Task: estimate the DFT (LDA) result for monoclinic (P21/c) ZrO2 with Y on 12.5% of the cation sites and compensating vacancies on 3.12% of the O sites, with the dopants filling adjacent cation planes in turn, normal to the polar phase's a axis (σ = 0, Zr₂₈Y₄O₆₂ supercell).
Answer: orientationally averaged static dielectric constant, clamped cell 18.7, mean optical dielectric constant 5.10, lowest principal clamped static permittivity ε^S 15.8, intermediate principal static dielectric constant at constant strain 19.5 and maximum principal value of the clamped static dielectric tensor (constant strain) 20.9

Q: What does hybrid DFT (HSE06) give for a Pt-on-Hf substitution (PtHf) in ordered Hf₀.₅Zr₀.₅O₂ in Pc (net spin moment: 1 μB for charge -3, 0 μB for charge -4) (remark: it has rearranged away from the named sites; one charge is never the lowest (negative U); such values missed their lab check)?
A: The relaxation energy in charge state -3, from the equilibrium geometry of charge state -4 is 1.50 eV and the relaxation energy in charge state -4, from the equilibrium geometry of charge state -3 is 1.51 eV.

Q: What does CCSD(T)//ωB97X-D3(BJ) give for the GaH₂ + F⁺ + 2e⁻ channel in the electron ionization of gas-phase GaH₂F (remark: not checked against measurements)?
A: The thermodynamic threshold (T = 0 K) is 23.07 eV.

Task: estimate the rev-vdW-DF2//r2SCAN+rVV10 result for the reaction Hf* + 4 F* + 3 C2H6(g) → Hf vacancy + HfF(C2H5)3(g) + 3 HF(g) at a top Hf atom (originally bonded to 6 F) on HfF4(100) (1.52 nm² cell) (remark: r2SCAN+rVV10 missed its lab check on which materials etch).
Answer: overall reaction energy per removed atom 9.98 eV

Task: estimate the r2SCAN+rVV10 result for a polar Pca2_1 Hf₀.₅Zr₀.₅O₂(001) slab between two CoAl(110) electrodes held at the same potential (8 cation planes thick, ordered alloy, CsCl-type CoAl strained to fit the film, abrupt single-domain model, polarization counted from cubic fluorite, polarized from bottom to top, with one O moved from the film's outermost layer into the electrode at the top interface, one per 79 Å², neutral cell, planes counted from the interface that the polarization points away from) (remark: not checked against measurements; the electrode is strained by up to 6.9%).
Answer: LDOS at EF (cation plane 7) 0.0050 per eV per cation and LDOS at EF (cation plane 8) 0.084 per eV per cation

Q: What does B3LYP-D4/C-PCM give for HF-induced Si–H bond rupture in Si(OH)F₂-H in aqueous media (explicit solvation by 3 further H2O, 1 mol dm⁻³ etchant, by an associative mechanism) (remark: this method missed its lab check)?
A: The free energy difference at 25 °C between the two points that fix the ωB97M-V barrier (upper minus lower) is 72.0 kJ mol⁻¹.

Q: What does r2SCAN (VASP) give for Pd on Al's site at the intrinsic stacking fault on (111) in Al in Fm-3m?
A: The Bader charge of Pd at the site nearest the fault plane is -2.0 e, the minimum Pd–Al separation for the site nearest the fault plane is 2.730 Å, the off-site shift Δr(Pd) at the site closest to the fault is 0.08 Å, the Bader charge on Pd in the bulk-like region far from the fault is -2.0 e, the minimum Pd–Al distance far from the fault plane is 2.789 Å and the off-center displacement of Pd far from the fault is 0.00 Å.

Task: estimate the DFT (r2SCAN) result for an In atom (bonded to 4 O; to 5 O without the defect; 2.30 Å from the defect) at an O vacancy holding one H (charge +1; as H on metal; the missing O was bonded to 1 In, 1 Ga and 1 Zn; nearest metals Ga at 1.7 Å, Zn at 2.0 Å, In at 2.3 Å, Ga at 2.8 Å and Ga at 3.3 Å) in low-density a-InGaZnO₄ model with ρ = 5.53 g·cm⁻³ (remark: not checked against measurements; a learned potential made the glass; includes a lasting rearrangement of the glass; without the cell's charged background, about 0.2 eV higher per unit of positive charge; with the core hole its sign may differ).
Answer: initial-state chemical shift of the In 1s binding energy from its mean in the defect-free film 0.86 eV and initial-state chemical shift of the In 1s XPS binding energy from the same atom's defect-free value 0.62 eV

Task: estimate the optB88-vdW//rev-vdW-DF2 result for Ta(NH2)Cp(CO)3 adsorbed on N-terminated ε-TaN(10-11) (remark: the same calculation in rev-vdW-DF2 missed its lab check).
Answer: E_f [Ta(s)/CH₄(g)/H₂O(g)/NH₃(g)/H₂(g) references] 5.47 eV

Task: estimate the PBE0-D3(BJ) result for gaseous ZnMe(hmds) (hmds: bis(trimethylsilyl)amido).
Answer: permanent electric dipole moment 0.56 D, HOMO level -6.67 eV, calculated H-L gap 6.21 eV, ZPVE 692.6 kJ mol⁻¹, standard molar entropy at 298 K 604 J/(mol K) and strongest IR band position (harmonic) 1008 cm⁻¹

Task: estimate the transition-state theory on ωB97M-V//r2SCAN+rVV10 result for the reaction [C5H7O2]* + Hf(NMe2)4 → NMe2* + [C5H7O2]Hf(NMe2)3* (Hf(NMe2)4 = tetrakis(dimethylamido)hafnium) at a full inhibitor layer of acetylacetone (enol) (bound by Hacac + OH* → C5H7O2* + H2O; 3.6 per nm²) on non-crystalline Al₂O₃ with 7.2 surface OH groups per square nanometer (surface cell area 1.11 nm², p = 10 Pa) (remark: not checked against measurements; a higher saddle may lie on the way; from a constrained structure, not a true saddle; one patch of a glass that a learned potential made; the product can fall back, so it assumes a further step that takes 1 s; the slab has a lower form; with estimated vibrations).
Answer: log10 of the site-normalized net reaction rate in s⁻¹ at 150 °C, with competing channels neglected -20.0, log10 of the site-normalized net reaction rate in s⁻¹ at 250 °C, with competing channels neglected -19.7 and log10 of the site-normalized net reaction rate in s⁻¹ at 350 °C, with competing channels neglected -19.5

Q: What does DFT (r2SCAN) give for Re solute atom at an Ru lattice site near the I1 SF on (0001) of ruthenium (Ru) in P6₃/mmc?
A: The Bader charge of Re at the site nearest the fault plane is 0.32 e, the shortest interatomic distance from Re at the site adjacent to the fault plane (closest site) is 2.674 Å, the Bader charge on Re in the bulk-like region far from the fault is 0.36 e, the shortest interatomic distance to Re at a site far from the fault is 2.639 Å and the relaxation volume far from the fault is 1.1 Å^3.

Task: estimate the HSE06 (partly with r2SCAN force constants) + T-matrix and Boltzmann transport result for P on N's site in beta-Si3N4 in P63/m (6h N site, charge +1, 1 unpaired electron, no free-carrier scattering, 1e20 defects/cm³, averaged over directions) (remark: the same calculation in r2SCAN missed its lab check on dopants that give free carriers; the defect's scattering is probably a little low; leaves out scattering by the defect's spin or reorientation; this method makes the pure crystal's conductivity far too high).
Answer: additional thermal resistivity at room temperature 8.3 m K/kW

Task: estimate the DFT-PBEsol result for gold cluster (n = 3) on a bare GaAs(110) substrate (most stable configuration found, no reaction with the surface) (remark: the same calculation in r2SCAN+rVV10 missed its lab check).
Answer: energy gain per atom on clustering of isolated adatoms (positive if clustering is favorable) 0.61 eV, detachment energy of one atom to an isolated adatom 0.74 eV, formation energy per atom with respect to bulk metal 0.62 eV and Eb = (E_slab + n E_atom − E_cluster/slab)/n 3.12 eV

Q: What does transition-state theory on rev-vdW-DF2//r2SCAN+rVV10 give for the reaction O-H* + Ru(EtCp)2 → O-Ru(EtCp)* + EtCpH (Ru(EtCp)2 = bis(ethylcyclopentadienyl)ruthenium) at a full inhibitor layer of 2,2,6,6-tetramethyl-3,5-heptanedione (enol) (bound by Hthd + OH* → C11H19O2* + H2O; 1.4 per nm²), less one molecule per cell, on non-crystalline SiO₂ with 4.1 surface OH groups per square nanometer (surface cell area 1.45 nm², p = 10 Pa) (remark: not checked against measurements; one patch of a glass that a learned potential made; the slab has a lower form; with estimated vibrations)?
A: The Arrhenius activation energy of the reaction from the adsorbed state at 250 °C is 1.53 eV, the base-10 logarithm of the unimolecular rate constant from the adsorbed state in s⁻¹ at 250 °C is -1.5, the log10(k_rev/s⁻¹) at 250 °C is 4.4, the Arrhenius-form activation energy for release of the gaseous product from the surface at 250 °C is 2.02 eV, the log10 k_des (k_des in s⁻¹) for the gaseous product at 250 °C is -3.8 and the log10 of the one-way (forward) rate per site in s⁻¹ at 250 °C, with no reverse reaction is -7.7.

Q: What does DFT (r2SCAN) give for an O atom (bonded to 3 In and 1 Ga; 3.65 Å from the defect) at an O vacancy holding two H (charge 0; as two H on metals; the missing O was bonded to 3 In and 1 Zn; nearest metals In at 2.0 Å, In at 2.2 Å, In at 2.3 Å, Zn at 3.1 Å and Ga at 3.6 Å) in amorphous In-Ga-Zn oxide (In:Ga:Zn = 2:1:1) (remark: not checked against measurements; a learned potential made the glass; with the core hole its sign may differ)?
A: The initial-state chemical shift of the O 1s binding energy from its mean in the defect-free film is -0.13 eV and the initial-state chemical shift of the O 1s XPS binding energy from the same atom's defect-free value is 0.09 eV.

Q: What does DFT (r2SCAN) give for an In atom (bonded to 5 O; 3.85 Å from the defect) at interstitial H (charge -1; as a hydroxyl; nearest metals Ga at 2.3 Å, Ga at 2.4 Å, Ga at 2.5 Å, In at 2.5 Å and In at 2.8 Å) in a-In–Ga–Zn–O with cation ratio In:Ga:Zn = 2:3:1 (remark: such values missed their lab check, which had only other elements; a learned potential made the glass; it may ionize in a larger cell; metals trap two of the electrons, and in HSE06 such forms are almost never as stable as charge +1)?
A: The ¹¹⁵In quadrupolar coupling constant C_Q is -180 MHz and the asymmetry parameter of the nuclear quadrupole interaction is 0.14.

Task: estimate the DFT (r2SCAN) result for Hf-substituted InGaZnO₄ (R3m, 11.1% of the Ga sublattice, 1.4×10²¹ cm⁻³) (crystalline, separate Ga and Zn layers, periodic dopants (q = 0), undoped r2SCAN cell, w/o SOC) (remark: not checked against measurements).
Answer: Fermi energy measured from the bottom of the conduction band for rigid filling of the undoped host bands with as many electrons 1.338 eV and electronic density of states at EF from the undoped band structure, rigidly filled with the same number of conduction electrons 2.1e+21 per eV per cm³

Task: estimate the r2SCAN+rVV10 result for the reaction O-H* + GaMe3 → O-GaMe2* + CH4 (first ligand exchange) on Si(100)-(2×1), with one OH and one H on each dimer, and every OH on the same side of the row (1.18 nm² cell) (remark: this method missed its lab check on barriers; includes a rearrangement after desorption).
Answer: energetic span of the reaction path, desorption included (largest rise from any state to a later one) 0.87 eV

Task: estimate the PW6B95-D3(BJ)//ωB97X-D3(BJ) result for the complex of CrO₂(C₂H₅)Cl with Zn(C₂H₅)Cl formed when CrO₂Cl₂ and Zn(C₂H₅)₂ exchange ligands in the gas phase (singlet spin state) (remark: not checked against measurements).
Answer: H(298 K) − ΣH(free reactants, 298 K) -141.6 kJ mol⁻¹

Task: estimate the RPBE on r2SCAN geometries result for Co diffusion by exchange with a vacancy in dimolybdenum carbide (Mo₂C) in Pbcn (substituting for Mo, with an Mo vacancy partner, cell setting a < c < b) (remark: not checked against measurements).
Answer: impurity–vacancy binding energy (positive if attractive) 0.40 eV

Task: estimate the PBE0-D3(BJ)//ωB97X-D3(BJ) result for the unimolecular gas-phase decomposition of Mg(OH) to Mg + OH (remark: not checked against measurements).
Answer: BDE at 0 K 3.01 eV

Task: estimate the r2SCAN + harmonic transition-state theory result for Si dangling bond with two Si and one O back bonds near the Si(001)/SiO₂ interface (1.2 Å into the Si from interface 1, total charge 0, reaction: Si• + HF → Si-F + H) (remark: one path at one site in one model; the released atom ends up bonded, not free; more than one step, with one saddle converged; only H's modes are counted, with one too many at the saddle; no tunnelling; not checked against measurements).
Answer: forward kinetic isotope effect, kH/kD, at 125 °C 4.3, forward kinetic isotope effect, kH/kD, at 400 °C 2.1, reverse H/D kinetic isotope effect at 125 °C 1.9 and reverse H/D kinetic isotope effect at 400 °C 1.3

Q: What does harmonic transition-state theory on RPBE//rev-vdW-DF2 give for the reaction AlH(N(CH3)3)* → Al(N(CH3)3)* + H* on Al/Ir-terminated IrAl(110)?
A: The log10(k_rev/s⁻¹) at 300 °C, per site at unit coverages is 9.5.

Q: What does HSE06 on r2SCAN geometries give for a Zn atom (neighbours O at 1.95, 1.98, 2.02 and 2.10 Å; nearest metal Ga at 2.97 Å; 3.84 Å from the defect) at interstitial H (charge +1; as a hydroxyl; nearest metals Ga at 2.4 Å, In at 2.5 Å, Ga at 2.5 Å, Zn at 2.6 Å and Ga at 2.9 Å) in a-In–Ga–Zn–O with cation ratio In:Ga:Zn = 2:2:1 (remark: such values missed their lab check; a learned potential made the glass)?
A: The ⁶⁷Zn quadrupolar coupling constant C_Q is 26.9 MHz and the asymmetry parameter of the nuclear quadrupole interaction is 0.72.

Task: estimate the harmonic transition-state theory on optB88-vdW//rev-vdW-DF2 result for the decomposition of chemisorbed or physisorbed CH₃CHCH to surface-bound CH₃CCH and H on Al/Rh-terminated RhAl(110) (remark: the same calculation in rev-vdW-DF2 missed its lab check on barriers).
Answer: log₁₀ of the forward rate constant kf (s⁻¹) at 200 °C 6.9, log₁₀ of the forward rate constant kf (s⁻¹) at 300 °C 8.0, log₁₀ of the forward rate constant kf (s⁻¹) at 400 °C 8.8 and log10(k_rev/s⁻¹) at 300 °C, per site at unit coverages 3.5

Q: What does DD-RSH-CAM + a hydrogenic model with r2SCAN's band mass give for a Sc-on-Sn substitution (ScSn) in tetragonal tin monoxide (remark: an unsure finite-size correction; less sure for a partly filled d or f shell; the host's gap may be too wide; this method missed its lab check)?
A: The (+/0) thermodynamic transition level above the valence band edge is 0.49 eV and the donor ionization energy (+/0) is 0.01 eV.

Q: What does ωB97X-D3(BJ) give for gaseous W(NtBu)⁺ (quartet, cation of: (tert-butylimido)tungsten)?
A: The zero-point energy is 3.463 eV.

Q: What does optB88-vdW//r2SCAN+rVV10 give for the reaction OH* + BuSH → SBu* + H2O (BuSH = butanethiol) on Cu2O(100) with 5.6 bridging OH per nm² (a model of copper's native oxide) (1.43 nm² cell) (remark: not checked against measurements; the gaseous product is hardly bound there)?
A: The reaction energy with the products still adsorbed, referenced to the separated reactants is -0.69 eV.

Task: estimate the PBE0-D3(BJ)//ωB97X-D3(BJ) result for the vapor-phase elimination of atomic Br from GaH₂Br to give GaH₂ (remark: not checked against measurements).
Answer: BDE at 0 K 3.95 eV

Q: What does DFT (r2SCAN) give for wurtzite Al0.67Sc0.33N with In on 2.08% of the cation sites (stress-free, one quasi-random Al31Sc16InN48 cell) (remark: not checked against measurements)?
A: The lattice parameter a is 3.272 Å and the unit-cell parameter c is 5.032 Å.

Task: estimate the LAK on r2SCAN geometries result for an O atom (bonded to 1 In and 3 Zn; 3.98 Å from the defect) at interstitial H (charge -1; as a hydroxyl; nearest metals Zn at 2.4 Å, Zn at 2.5 Å, Ga at 2.8 Å, Ga at 2.9 Å and Zn at 2.9 Å) in a-In–Ga–Zn–O with cation ratio In:Ga:Zn = 1:3:6 (remark: such values missed their lab check; a learned potential made the glass; it may ionize in a larger cell; metals trap two of the electrons, and in HSE06 such forms are almost never as stable as charge +1).
Answer: C_Q (e²qQ/h) of ¹⁷O -3.30 MHz